Computed values

tetragonal ordered CdTe0.5Se0.5 (P-4m2, #115) was studied in DFT (r2SCAN), where its Tr(ε∞)/3 equals 7.10, its mean static relative permittivity εs equals 10.4, its mean polar optical phonon energy equals 23 meV and its average phonon energy equals 14 meV.
trigonal lanthanum copper zinc phosphide (LaCuZnP2) (P3m1, #156) was studied in DFT (r2SCAN), where its Tr(ε∞)/3 equals 16.01.
Within DFT (r2SCAN), hexagonal strontium tin oxide (SrSn3O4) (P-62c, #190) is found to have a Tr(ε∞)/3 of 5.77.
Within DFT (r2SCAN), orthorhombic barium titanium oxide (BaTiO3) (Amm2, #38) is found to have a Tr(ε∞)/3 of 5.30, a mean polar optical phonon energy of 72 meV and an average phonon energy of 40 meV. In experiments on BaTiO3 (P4mm), the electronic permittivity is 5.76 (approximate, square of visible refractive index 2.4).
Within DFT (r2SCAN), half-Heusler HfRhBi is found to have a Tr(ε∞)/3 of 18.46.
tetragonal ordered GaSb0.5P0.5 (P-4m2, #115) was studied in r2SCAN+rVV10 and r2SCAN, where its Tr(ε∞)/3 equals 12.41.
SrLaMgNbO6 (I-4) was studied in DFT (r2SCAN), where its Tr(ε∞)/3 equals 4.40.
trigonal yttrium copper zinc arsenide (YCuZnAs2) (P3m1, #156) was studied in DFT (r2SCAN), where its Tr(ε∞)/3 equals 16.94.
3R-MoTe2 was studied in DFT (r2SCAN), where its Tr(ε∞)/3 equals 15.50, its mean static relative permittivity εs equals 16.6, its mean polar optical phonon energy equals 31 meV and its average phonon energy equals 20 meV. Measurements on MoTe2 (2H, P63/mmc) find an electronic permittivity of 20.3 (in the basal plane, infrared reflectivity) and a static permittivity of 22.3 (in the basal plane, infrared reflectivity).
Within DFT (r2SCAN), rhombohedral RbTl(SO4)2 (R32, #155) is found to have a Tr(ε∞)/3 of 2.89.
Ti2Ni2InSb (I-42d) was studied in DFT (r2SCAN), where its Tr(ε∞)/3 equals 22.96.
Within DFT (r2SCAN), monoclinic Ag2SeF6 (C2/m, #12) is found to have a Tr(ε∞)/3 of 3.31.
stannite Cu2ZnSnS4 was studied in DFT (r2SCAN), where its Tr(ε∞)/3 equals 9.40. Measurements on Cu2ZnSnS4 (I-4) find an electronic permittivity of 6.95 (Sellmeier extrapolation to infinite wavelength, spectroscopic ellipsometry).
wurtzite CdS (P6_3mc, #186) was studied in r2SCAN+rVV10 and r2SCAN, where its Tr(ε∞)/3 equals 5.39. As measured, CdS (P63mc) has an electronic permittivity of 5.3.
rhombohedral lead tin telluride (PbSnTe2) (R-3m, #166) was studied in r2SCAN+rVV10 and r2SCAN, where its Tr(ε∞)/3 equals 33.37. Measurements on Pb0.50Sn0.50Te (alloy) find an electronic permittivity of 35.3 (4.5e+20 carriers per cm³, 77 K, p-type, infrared reflectivity).
Within r2SCAN+rVV10 and r2SCAN, orthorhombic barium silver tin selenide (BaAg2SnSe4) (I222, #23) is found to have a Tr(ε∞)/3 of 7.19.